DFT results

La on Si's site in 4H-SiC [P63mc] (4H polytype, quasi-cubic (k) Si site, neutral, 1 unpaired electron, 1e20 defects/cm³) was studied in PBEsol (partly with r2SCAN force constants) + T-matrix and Boltzmann transport (remark: the same calculation in r2SCAN missed its lab check; leaves out scattering by the defect's spin or reorientation; from a small supercell, whose images affect the defect strongly; the force constants are rough; sensitive to a small gap between the defect's levels), where its mean phonon-defect scattering rate (2 THz) equals 230 ns⁻¹, its mean phonon-defect scattering rate (3 THz) equals 430 ns⁻¹, its mean phonon-defect scattering rate (4 THz) equals 63 ns⁻¹, its mean phonon-defect scattering rate (6 THz) equals 57 ns⁻¹, its mean phonon-defect scattering rate (8 THz) equals 98 ns⁻¹ and its mean phonon-defect scattering rate (12 THz) equals 98 ns⁻¹. Lead at the zinc position in ZnInGaO₄ [R3m] (ordered approximant, net defect charge +2 e, 1×10²⁶ defects/m³, e-ph scattering omitted) was studied in PBEsol (partly with r2SCAN force constants) + T-matrix and Boltzmann transport (remark: the same calculation in r2SCAN missed its lab check on dopants that give free carriers; the defect's scattering is probably a little low; the real, disordered material conducts heat much less well), where its mean phonon-defect scattering rate (0.5 THz) equals 0.057 ns⁻¹, its mean phonon-defect scattering rate (1 THz) equals 1.4 ns⁻¹, its mean phonon-defect scattering rate (1.5 THz) equals 21 ns⁻¹, its mean phonon-defect scattering rate (2 THz) equals 150 ns⁻¹, its mean phonon-defect scattering rate (3 THz) equals 69 ns⁻¹ and its mean phonon-defect scattering rate (4 THz) equals 62 ns⁻¹.